Simulation summary

compound; space group; theory; remark; total magnetic moment per atom [μB/atom]; experimental value
Na2BaSe2; P-3m1; r2SCAN+rVV10; -; 0.0; -
Ba5Rh5Sn; P-6m2; r2SCAN; -; 0.3; -
EuNi2; P63/mmc; r2SCAN; -; 2.2; -
RbLiBe2O3; Cmcm; r2SCAN+rVV10; -; 0.0; -
Hg2CoPt3Se6; P-3m1; r2SCAN; the magnetic order is undecided; 0.0; -
YNi3Si2; P6/mmm; r2SCAN; -; 0.1; -
SrMo2O7; C2; r2SCAN; -; 0.0; -
Ce2NiAs2; P63/mmc; r2SCAN; the magnetic order is undecided; 0.4; -
MnCrTeI; P-3m1; r2SCAN+rVV10; -; 0.0; -
Cs9GdTe6; Cm; PBE; -; 0.4; -
Ba2PbSnO6; Fm-3m; PBEsol; -; 0.0; -
TcCl4 (technetium tetrachloride); Pbca; r2SCAN+rVV10; -; 0.0; -
BaCaFe2O5; P4/m; r2SCAN; -; 0.0; -
BaAuAl3; I4mm; PBE; -; 0.0; -
ScHfBe4C4; P-3m1; r2SCAN+rVV10; -; 0.0; -
La2EuS4; I-42d; r2SCAN; the magnetic order is undecided; 1.0; -
MgV4O6; C2/m; r2SCAN+rVV10; -; 0.0; -
Cu2Co2SnS5; C2; r2SCAN; -; 0.0; -
LaPt2Al; R-3m; PBE; -; 0.0; -
Co2MnO4 (manganese cobaltite); Imma; r2SCAN+U; the magnetic order is undecided; 0.0; Co2MnO4 (spinel, Fd-3m): saturation moment per atom = 0.0057 μB
ZnB2C2; Pnnm; r2SCAN; -; 0.0; -
LiYSi; P63/mmc; r2SCAN; -; 0.0; -
La3Ni2B14; I4/mmm; r2SCAN; -; 0.0; -
SrU2Se4; I-42d; PBE; -; 0.9; -